Simulation summary

zinc silicon diarsenide (ZnSiAs2) (space group #160), Zn-site Sb, 1 in 7 by PET-MAD-S 1.6 (machine-learned potential) -> substitution energy 2.62 eV
diamond-cubic germanium, substitutional P, 1 in 32 by DFT (LDA) (remark: doubtful: it includes the strain energy of another functional's geometry) -> substitution energy 0.69 eV
InAl5N6 (space group #8), Al-site Sn (site 5 of 5), 1 in 15 by PET-OMat-S (machine-learned potential) -> substitution energy 3.87 eV
PtAs2 (space group Pa-3), Rh substituting for Pt, 1 in 8 by DFT-PBE -> substitution energy 0.26 eV
ordered Sc0.5Al0.5N (space group #156), N-site Se (site 2 of 6), 1 in 18 by DFT-PBE (remark: doubtful: it includes the strain energy of another functional's geometry) -> substitution energy 3.46 eV
ThAl2 (space group #227), Al-site Zn, 1 in 16 by DFT-PBEsol -> substitution energy 0.27 eV
α-Si3N4 (space group P31c), Ce substituting for Si (site 2 of 2), 1 in 12 by PET-OMat-S+D3(BJ) (machine-learned potential) -> substitution energy 2.57 eV
RbAu4In2 (space group #140), Rb-site Cs, 1 in 4 by DFT-r2SCAN -> substitution energy 0.21 eV
NaSrAs (space group #189), As-site Se (next to 6 Na and 3 Sr), 1 in 9 by PET-OMat-S (machine-learned potential) -> substitution energy -0.98 eV
zinc blende gallium monophosphide, P-site Se, 1 in 16 by WC (remark: doubtful: it includes the strain energy of another functional's geometry) -> substitution energy 0.77 eV
Sc2InAlO6 (space group #146), Al-site Cd, 1 in 4 by DFT-PBEsol -> substitution energy 6.83 eV
KHgSb (space group #187), Hg-site In, 1 in 8 by DFT-PBE -> substitution energy 0.50 eV
RhCo3Si4 (space group #146), Rh-site Ir, under +1.6% of biaxial strain in the (0001) plane ({111} on the underlying cubic axes), 1 in 4 by LAK (remark: doubtful: it includes the strain energy of another functional's geometry) -> substitution energy 0.06 eV
ordered AlAs0.5Sb0.5 (space group #160), Al-site Cd (next to 3 As and 1 Sb), 1 in 14 by RPBE (remark: doubtful: it includes the strain energy of another functional's geometry) -> substitution energy 0.76 eV
zinc blende Si0.5Ge0.5 (space group #216), Si-site Mn, 1 in 16 by DFT (LDA) (remark: doubtful: it includes the strain energy of another functional's geometry) -> substitution energy 2.37 eV
sodium tetrathioarsenate (Na3AsS4) (space group #217), As-site Sn, 1 in 4 by PW91 (remark: doubtful: it includes the strain energy of another functional's geometry) -> substitution energy 0.34 eV
InTe, Cd substituting for In in a sheet, 1 in 18 by DFT-PBE (remark: doubtful: it includes the strain energy of another functional's geometry) -> substitution energy 0.81 eV
titanium(IV) oxide-II, O-site P, 1 in 16 by MACE-MPA-0 (machine-learned potential) -> substitution energy 6.37 eV
HfTiSe4, La substituting for Hf in a sheet, 1 in 6 by DFT-PBEsol -> substitution energy 0.51 eV
Ta4CN (space group #164), C-site S, 1 in 4 by MACE-MPA-0 (machine-learned potential) -> substitution energy 1.05 eV
Hf2ZrTiO8 (space group #21), O-site S (next to 1 Hf, 1 Ti and 1 Zr), 1 in 32 by DFT-r2SCAN (remark: doubtful: it includes the strain energy of another functional's geometry) -> substitution energy 4.21 eV
ordered Ga0.4Al0.6 (space group #12), Ga-site Sn, 1 in 16 by PBE+D3 (remark: doubtful: it includes the strain energy of another functional's geometry) -> substitution energy 0.51 eV
GeSi2C2Sn (space group #119), Sn-site Bi, 1 in 5 by MACE-MPA-0 (machine-learned potential) (remark: doubtful: it relaxed to a cell whose proportions differ from the given one's by over 8%) -> substitution energy 1.61 eV
Ga2S2Te (space group #109), Ga-site Pb, 1 in 12 by DFT-PBE -> substitution energy 1.50 eV